First-principles data

Ag$_\text{i}$ in Cd$_{10}$Mg$_4$SiTe$_{16}$ [I-42m, #121] was studied in r2SCAN+rVV10, where its lattice volume expansion due to a single silver interstitial equals 31.2 Å³.
Ag$_\text{i}$ in HfMg$_2$Te$_4$ [P4$_1$22, #91] was studied in r2SCAN+rVV10, where its lattice volume expansion due to a single silver interstitial equals 12.1 Å³ and its Ag-induced change in net cell magnetic moment (one atom added) equals 0.00 μ_B.
Within r2SCAN+rVV10, Ag$_\text{i}$ in Cd$_2$MgTe$_3$ [Cc, #9] is found to have a lattice volume expansion due to a single silver interstitial of 19.7 Å³ and an Ag-induced change in net cell magnetic moment (one atom added) of 0.00 μ_B.
Within r2SCAN+rVV10, Ag$_\text{i}$ in GaIn$_3$Se$_4$S$_2$ [I4$_1$/amd, #141] is found to have a lattice volume expansion due to a single silver interstitial of 4.2 Å³ and an Ag-induced change in net cell magnetic moment (one atom added) of 0.00 μ_B.
Ag$_\text{i}$ in SnMg$_{30}$Se$_{32}$ [Amm2, #38] was studied in r2SCAN+rVV10, where its lattice volume expansion due to a single silver interstitial equals 9.3 Å³ and its Ag-induced change in net cell magnetic moment (one atom added) equals 0.93 μ_B.
Within r²SCAN, Ag$_\text{i}$ in SnIn$_4$Se$_2$S$_6$ [Cm, #8] is found to have a lattice volume expansion due to a single silver interstitial of 22.8 Å³ and an Ag-induced change in net cell magnetic moment (one atom added) of 0.00 μ_B.
Within r2SCAN+rVV10, Ag$_\text{i}$ in SnMgSe$_3$ [Fddd, #70] (remark: in a cell of 20 atoms) is found to have a lattice volume expansion due to a single silver interstitial of 8.6 Å³.
Within r2SCAN+rVV10, interstitial Ag in Mg4In4SnTe12 [C2] is found to have a lattice volume expansion due to a single silver interstitial of 13.0 Å³ and an Ag-induced change in net cell magnetic moment (one atom added) of 0.00 μ_B.
Ag$_\text{i}$ in SnCd$_{10}$Mg$_4$Te$_{16}$ [Cm, #8] was studied in r2SCAN+rVV10, where its lattice volume expansion due to a single silver interstitial equals 36.4 Å³.
Ag$_\text{i}$ in SnIn$_8$Hg$_2$Se$_3$S$_{13}$ [Cm, #8] was studied in r2SCAN+rVV10, where its lattice volume expansion due to a single silver interstitial equals 22.6 Å³ and its Ag-induced change in net cell magnetic moment (one atom added) equals 0.00 μ_B.
Ag$_\text{i}$ in SnMg$_2$Se$_4$ [Cmmm, #65] was studied in r2SCAN+rVV10 (remark: in a cell of 14 atoms), where its lattice volume expansion due to a single silver interstitial equals 10.7 Å³.
Within r2SCAN+rVV10, Ag$_\text{i}$ in Cd$_9$Te$_7$Se$_2$ [F-43m, #216] is found to have a lattice volume expansion due to a single silver interstitial of 23.2 Å³ and an Ag-induced change in net cell magnetic moment (one atom added) of 0.00 μ_B.